Simulation summary

[PBEsol ΔSCF on r2SCAN+rVV10 geometries] a-SiO2 terminated by OSi(CH3)3 (2.1 nm⁻²) and OH (2.1 nm⁻²), C atom (in C11H20O2; bonded to 2 C and O) of reacted 2,2,6,6-tetramethyl-3,5-heptanedione (enol) (turned into C12H23O2 (with CH3 from the slab, on Si)), adsorbed at an areal density of 0.69/nm² (remark: not checked against measurements; one small patch, and a learned potential made the glass; the surface is metastable, as it has a lower form; other products may be lower): core-level C 1s binding-energy shift (relative to C bonded to O and 2 C in gaseous Hthd, 1.32, 1.37 and 1.51 Å from its heavy neighbours) = -1.68 eV
[r2SCAN+rVV10] clean beta-phase Si3N4(0001) substrate after CO2 adsorption, non-dissociative adsorption, θ = 0.67 nm⁻² (remark: not checked against measurements; the surface is metastable, as it has a lower form): adsorption energy, negative when adsorption is favourable = -3.67 eV
[r²SCAN] Cr segregant at the Σ3 (111)[1-10] STGB in bcc Mo, solute concentration at the boundary of 1 atom/0.69 nm² (remark: not checked against measurements): segregation energy to the free surface, referenced to a substitutional solute in bulk Mo, most favourable site on either fracture surface (negative favours segregation) = -0.54 eV
[optB88-vdW//rev-vdW-DF2] HfH(NH)Cl/HfN(100) with mixed Hf/N termination (remark: the same calculation in rev-vdW-DF2 missed its lab check): ΔEf [Hf(s), HCl(g), NH3(g), H2(g) reference] = -4.49 eV
[DFT-LDA] Zn+W co-substituted GaN in the zinc blende structure (cation site fractions: Zn 12.5%, W 4.17%), 0 GPa, Ga40Zn6W2N48 quasirandom supercell, single configuration (remark: not checked against measurements): energy referenced to the wurtzite polymorph = 0.6 meV per formula unit
[transition-state theory on HSE06-D3(BJ)//r2SCAN+rVV10] 2×2 Si(111) (adatoms plus rest atoms), clean, etch step SF4(g) → F (on 1 Si) + SF3 (on 1 Si) (SF4 breaking its S-F bond), 1.54 nm² supercell (remark: not checked against measurements): log10 of the reaction rate per free site (s⁻¹) from the gas at 1 Torr and 25 °C = 4.4, log10 of the reaction rate per free site (s⁻¹) from the gas at 1 Torr and 250 °C = 2.9, log10 of the reaction rate per free site (s⁻¹) from the gas at 1 Torr and 600 °C = 2.3, log10 of the unimolecular rate constant in s⁻¹ at 25 °C, adsorbed state to transition state = 8.6, log10 of the unimolecular rate constant in s⁻¹ at 250 °C, adsorbed state to transition state = 10.1, log10 of the unimolecular rate constant in s⁻¹ at 600 °C, adsorbed state to transition state = 10.9
[DD-PBE0 on HSE06 geometries] Si2N2O (Cmc21), Co on Si's site, charge -1, spin 2, about C1 symmetry, nucleus: Si with 1 O at 1.59 Å and 3 N at 1.73 to 1.74 Å, 3.16 Å from the atom with the most spin: net spin within the atom's Voronoi cell = 0.011 electrons
[HSE] HfZrO4 (Pc), La on Hf's site next to a vacancy of O, polar orthorhombic phase, Hf and Zr in alternate (001) planes, charge 0, spin 1/2, on the O site with 2 Hf and 1 Zr at a mean 2.11 Å, about C1 symmetry, nucleus: La with 7 O at 2.30 to 2.82 Å, part of the defect, 3.7 Å from the atom with the most spin (remark: the isotropic part lacks core polarization): ¹³⁹La isotropic hyperfine coupling constant = 368 MHz, axial component T of the ¹³⁹La A-tensor (A∥ = a_iso + 2T) = 42.1 MHz
[optB88-vdW//rev-vdW-DF2] the reaction SiCl4* → SiCl3* + Cl* on Ni-terminated δ-Ni2Si(100) (axes b < a < c) precovered with 13.4 Si per nm², 1.05 nm² cell (remark: the same calculation in rev-vdW-DF2 missed its lab check on clean surfaces' barriers; the saddle is mainly another motion than the bond's breaking): reaction barrier measured from the adsorbed reactant = 0.57 eV, transition-state energy relative to the gas-phase reactant = 0.01 eV
[r²SCAN] ruthenium (Ru) (P63/mmc), Mn-N pair (Mn on Ru's site and interstitial N), 96-site supercell, pair separation 3.35 Å, 3 common host neighbors, N coordinated by 6 Ru: change in relaxation volume upon pair formation = -0.1 Å³, maximum host-atom displacement = 0.12 Å, net Bader charge of manganese = 0.69 e, nearest Mn–Ru separation = 2.62 Å, displacement of Mn from the ideal lattice site = 0.05 Å, net Bader charge of nitrogen = -1.09 e
[r2SCAN-D4/SMD//B3LYP-D4] W-O cleavage by aqueous acetic acid in a WO2(OH)-OWO2OH cluster representing WO3, 3 additional explicit waters, etchant concentration 1 mol/L, via initial coordination of the entering group to the metal (remark: this method missed its lab check; the metal has fewer neighbors than in many solids, so may react far more easily than its film; the metal may hold too few waters; ωB97M-V's barriers on metals are below measured ones; forms with a further bridge, which can be much lower, were left out): overall free-energy barrier ΔG‡ (25 °C, largest climb from the reactants or any earlier minimum) = 40.7 kJ/mol, log10 of the Eyring rate constant per bond (s⁻¹) at 25 °C and 1 M etchant = 5.7
[r²SCAN] Si_Hf at the (-111) twin boundary in monoclinic HfO2, substituting for Hf 1.8 Å from the boundary plane, charge state 0, 1 solute per 1.32 nm² (remark: not checked against measurements): ΔE_seg from a substitutional site in bulk HfO2 (negative = attractive) = 0.50 eV